At the DFT-PBEsol level, the band of the symmetric Si-H stretch of SiH3 bonded to Ge (one mode per cell) at the reacting site after the step SiH4(g) → SiH3* + H* (at the two atoms of one dimer (bare Si and bare Ge)) on Si (001) (2×1 phase, H-capped elsewhere) (2.4 nm² surface cell) (remark: not checked against measurements; the product may have lower forms) shows an IIR per cell (E ⊥ surface) of 20 km/mol.
At the LAK on r²SCAN geometries level, an O atom (bonded to 3 In at 2.07 to 2.13 Å) in amorphous 4:1:1 indium-gallium-zinc oxide (sample 2, generated by quenching, no defect introduced) (remark: such values missed their lab check; a learned potential made the glass) shows an electric quadrupole coupling constant C_Q of the O-17 nucleus of 3.64 MHz.
At the HSE06-D3(BJ)//r²SCAN+rVV10 level, the ligand transfer O* + NbF5 → O-NbF4* + F*, which hands F to a top Hf atom (originally bonded to 5 O) on bare amorphous HfO2 (1.19 nm² cell) (remark: not checked against measurements; a higher saddle may lie on the way; one patch of a glass that a learned potential made) shows a transition state energy with respect to the separated reactants of -3.19 eV and an activation energy of the reverse reaction of 0.24 eV.
According to r²SCAN+rVV10, SiH2I2 on the bare tungsten (110) surface (molecularly adsorbed at 0.88 per nm²) (remark: at best metastable, as a reacted form is lower in r2SCAN+rVV10) has a surface preparation energy (distortion to the adsorption geometry) of 0.20 eV, an adsorbate preparation energy of 2.50 eV, an interaction energy between the deformed adsorbate and the deformed surface of -6.48 eV, an Ec^nl contribution to E_ads of -0.67 eV, a zero-point vibrational energy difference upon adsorption of -0.05 eV and a highest harmonic ν̃ of the adsorbate of 1529 cm⁻¹.
At the DFT (LDA) level, the perovskite modification of LaInO3 (Pnma, stress-free, axes apc ≤ bpc ≤ cpc) (remark: not checked against measurements) shows a ⟨B–X–B⟩ angle (B = octahedral cation, X = bridging anion) of 143.2 deg and a maximum deviation from 90° of the angles between lattice vectors of 2.4 deg.
At the scalar-relativistic CCSD(T) level, an isolated pair of neutral Cr and Y atoms (lowest electronic state found, relative to the separate atoms) (remark: not checked against measurements) shows an interatomic potential at 1.5 Å of 9.375 eV, an interatomic potential at 1.8 Å of 1.535 eV, an interatomic potential at 2 Å of 0.335 eV and an interatomic potential at 2.2 Å of 0.028 eV.
At the PBE0-D3(BJ)//ωB97X-D3(BJ) level, dissociative electron capture by gaseous C2H5Cl to form atomic hydrogen and CH2ClCH2⁻ (a loose cluster of fragments) (parent molecule: chloroethane) (remark: not checked against measurements) shows a 0 K thermochemical limit for the reaction of 1.45 eV.
According to optB88-vdW//rev-vdW-DF2, the (010) surface plane of orthorhombic HfSi (hafnium silicide) in Pnma, orthorhombic (axes: 6.9 × 3.8 × 5.2 Å) (remark: not checked against measurements) has an E_vac − EF of 3.89 eV.
At the r²SCAN+rVV10 + SOC level, Ta_Mo in free-standing monolayer 2H-MoS2 (remark: such values missed their lab check) shows a (+1/0) defect level above the top of the valence band of -0.31 eV, a (+1/0) defect level below the bottom of the conduction band of 2.04 eV, an ε(+1/0) − E_vac of -6.44 eV, a (0/-1) defect level above the top of the valence band of 0.51 eV, a (0/-1) defect level below the bottom of the conduction band of 1.21 eV and an ε(0/-1) − E_vac of -5.61 eV.
At the DFT (r2SCAN) level, H interstitial migration in tetragonal CuAl2 intermetallic in I4/mcm, tetragonal (top of the minimum-energy path for diffusion along [001], 4 Al in the first coordination shell of H) shows a partial charge on hydrogen from Bader analysis of -1.24 e and a QTAIM atomic basin volume of H of 8.9 Å³.
At the r²SCAN + a Boltzmann size-effect model level, ZrSi2-type LuGe2 ((100) single crystal, in-plane transport perpendicular to [001], fully diffuse surface scattering (p = 0)) (remark: not checked against measurements; its bulk resistivity comes from a calculation that missed its lab check) shows a line resistivity at 295 K (5 nm CD, aspect ratio 1) of 99.1 micro-ohm cm, a line resistivity at 295 K (10 nm CD, aspect ratio 1) of 71.4 micro-ohm cm and a line resistivity at 295 K (20 nm CD, aspect ratio 1) of 58.0 micro-ohm cm.
At the r²SCAN+rVV10 level, a free-standing (010) slab of monoclinic (P21/c) Hf0.5Zr0.5O2 with 6 cation layers (Hf/Zr alternating plane by plane, after adsorption of 1 HF per side per 27 Å² cell) (remark: the same calculation in HSE06 missed its lab check; sensitive to the arrangement of H; the k-mesh can miss a band edge) shows an ionization energy from the bulk VBM averaged over both surfaces of 7.84 eV.
According to detailed balance with unit sticking on r²SCAN+rVV10//rev-vdW-DF2, CH3Cl adsorbed on Si-terminated ZrSi2(021) (axes c < a < b) (remark: the same calculation in rev-vdW-DF2 missed its lab check on binding energies) has a log10 of the rate constant for desorption in s⁻¹ at 200 °C of 10.8, a log10 of the rate constant for desorption in s⁻¹ at 300 °C of 11.5 and a log10 of the rate constant for desorption in s⁻¹ at 400 °C of 12.0.
According to scalar-relativistic r²SCAN, a pair of neutral P and Ca atoms in vacuum (lowest-energy electronic state found) has a gap from the lowest to the next electron configuration found with the atoms 1.1 Å apart of 0.59 eV, a gap from the lowest to the next electron configuration found with the atoms 1.2 Å apart of 0.97 eV, a gap from the lowest to the next electron configuration found with the atoms 2 Å apart of 0.61 eV and a gap from the lowest to the next electron configuration found with the atoms 2.2 Å apart of 0.05 eV.
At the r²SCAN + T-matrix and Boltzmann transport level, a substitutional Ga impurity at the C site in zinc-blende SiC (N_defect = 1e20 cm^-3, charge state -1, free-carrier scattering omitted) (remark: this method missed its lab check on dopants that give free carriers; may not be converged in the phonon mesh) shows a lattice thermal conductivity at 300 K with defect scattering from the mass difference only of 244 W/m·K.
According to HSE06 on r²SCAN geometries, an O atom (bonded to 2 In, 1 Ga and 1 Zn; 3.74 Å from the defect) at interstitial H (charge +1; as a hydroxyl; nearest metals Ga at 2.4 Å, Zn at 2.5 Å, In at 2.5 Å, Zn at 2.7 Å and In at 2.7 Å) in amorphous In-Ga-Zn oxide (In:Ga:Zn = 4:2:3) (remark: such values missed their lab check; a learned potential made the glass; the sign means little, as η is near 1) has an electric quadrupole coupling constant C_Q of the O-17 nucleus of -2.30 MHz.
According to ωB97M-V//ωB97X-D3(BJ), the gas-phase dissociation NiHF → NiF + H (remark: not checked against measurements) has a BDE(0 K) of 2.76 eV.
At the RPBE ΔSCF on r²SCAN+rVV10 geometries level, an F atom (bonded to Ta; F-Ta 1.88 Å; one of 4 alike) of intact adsorbed TaF5 on bare Cu(111) (coverage 1.14 per nm²) (remark: its lab check passed, but had no case like this) shows a F 1s core-level binding energy relative to EF (calibrated against one experimental peak) of 684.77 eV.
At the r²SCAN-D4//ωB97X-D3(BJ) level, the gas-phase ion-pair formation e⁻ + Nb(NtBu)H2 → Nb(NtBu)H⁺ + H⁻ + e⁻ (remark: not checked against measurements) shows a 0 K thermochemical limit for the reaction of 8.86 eV.
According to DFT (r2SCAN), hexagonal ZrB2 (zirconium boride) in P6/mmm, hexagonal (AlB2-type phase, under pure shear stress on (11-22) along [11-2-3]) has a separation of the neighboring boron atoms pulled apart most when sheared to 0% strain of 1.829 angstrom, a separation of the neighboring boron atoms pulled apart most when sheared to 1.4% strain of 1.838 angstrom, a separation of the neighboring boron atoms pulled apart most when sheared to 3.5% strain of 1.853 angstrom, a separation of the neighboring boron atoms pulled apart most when sheared to 7% strain of 1.880 angstrom, a separation of the neighboring boron atoms pulled apart most when sheared to 10.5% strain of 1.911 angstrom and a separation of the neighboring boron atoms pulled apart most when sheared to 14% strain of 1.943 angstrom.
According to RPBE on rescaled rev-vdW-DF2 geometries, W in place of one Si atom 2.7 Å below the Si-terminated IrSi(011) surface (axes b < a < c) (remark: the same calculation in rev-vdW-DF2 missed its lab check on pure metals; a whole plane shifted sideways, so it may depend on the slab's size; reference state: a whole plane shifted sideways, so it may depend on the slab's size) has an E_seg (vs. equivalent site 4.5 Å deep, negative when this site is preferred) of -0.20 eV.
According to ωB97M-V//ωB97X-D3(BJ), the gas-phase dissociation CoMe(CO)4 → Co(CO)4 + CH3 (remark: not checked against measurements; the double hybrid and the other functionals disagree) has a BDE(0 K) of 1.60 eV.
At the r²SCAN+rVV10 with HSE06 band edges level, O on Te's site in α-As2Te3 in C2/m (on the 4i site with 3 As neighbours at a mean 2.82 Å) (remark: a lower state may be missing; spin-orbit coupling matters here, and is left out; a charge may not be stable; this method missed its lab check) shows a (0/-2) defect level above the top of the valence band of 0.63 eV and a (0/-2) defect level below the bottom of the conduction band of 0.13 eV.
At the hybrid DFT (HSE06) level, a Mg interstitial defect in YAG (Al5Y3O12) (remark: a lower state may be missing; a further charge may be stable; this method missed its lab check) shows a max. stable charge state q of 2 e and a q_min (lowest stable charge state) of 0.00 e.
At the scalar-relativistic ωB97M-V level, a pair of neutral As and Ta atoms in vacuum (collision treated classically, repulsive wall only, lowest state found, as a function of relative translational energy) (remark: not checked against measurements) shows a MTCS at 100 eV of 4.69 Å², a MTCS at 300 eV of 2.99 Å², a MTCS at 1000 eV of 1.69 Å² and a MTCS at 3000 eV of 0.947 Å².
At the TASK level, tetragonal Sc3MgRu2 intermetallic in P4/mmm, tetragonal (remark: not checked against measurements) shows an a-axis ρ₀λ figure of merit in the constant-mean-free-path approximation of 12.6 ×10⁻¹⁶ Ω m², a c-axis ρ₀λ figure of merit in the constant-mean-free-path approximation of 12.5 ×10⁻¹⁶ Ω m² and a directionally averaged resistivity–mean free path product, constant-λ approximation of 12.6 ×10⁻¹⁶ Ω m².
At the a collision-limit estimate on CCSD(T)//PBE0-D3(BJ) level, the gas-phase reaction BiMe2(NMe2) → BiMe2 + NMe2 (remark: not checked against measurements) shows an upper bound on log10(k∞/s⁻¹) at 200 °C of -1.5, an upper bound on log10(k∞/s⁻¹) at 300 °C of 2.1 and an upper bound on log10(k∞/s⁻¹) at 400 °C of 4.6.
According to transition-state theory on rev-vdW-DF2//r²SCAN+rVV10, 3-hexyne adsorbed on TiN(111) ending in a complete oxygen layer at the would-be nitrogen sites, with every third O atom bonded to H (surface cell area 0.93 nm²) (remark: not checked against measurements) has an Arrhenius activation energy for molecular desorption (250 °C) of 0.69 eV, a log10 of the rate constant for non-dissociative desorption in s⁻¹ at 150 °C of 9.1, a log10 of the rate constant for non-dissociative desorption in s⁻¹ at 250 °C of 10.7, a log10 of the rate constant for non-dissociative desorption in s⁻¹ at 350 °C of 11.7 and a log10 of the rate constant for non-dissociative desorption in s⁻¹ at 450 °C of 12.4.
At the r²SCAN on r²SCAN+rVV10 geometries level, adsorbed atomic N on bare Al(111) (coverage 0.91 per nm²) shows a surface work function in the presence of the adsorbate of 4.19 eV.
At the hybrid DFT (HSE06) level, a substitutional Gd impurity at the Ge site in cristobalite-like GeSe2 in I-42d, tetragonal shows a shortest Gd–Se separation, defect charge +1 of 2.74 angstrom, a displacement of Gd from the lattice site in charge state +1 of 2.00 angstrom, a shortest Gd–Se separation, defect charge -1 of 2.73 angstrom and a displacement of Gd from the lattice site in charge state -1 of 0.04 angstrom.
According to HSE06-D3//r²SCAN+rVV10, H2S adsorbed on GaAs(100)-(2×2), ending in As-S pairs (molecularly adsorbed at 0.78 per nm²) (remark: not checked against measurements) has a ΔE_ads (negative means binding) of -0.46 eV.
At the r²SCAN with semicore states level, an O atom (bonded to 4 Ga at 1.90 to 2.10 Å) in amorphous Ga2O3 (defect-free, quenched sample 1) (remark: such values missed their lab check; a learned potential made the glass) shows an electric quadrupole coupling constant C_Q of the O-17 nucleus of -4.40 MHz.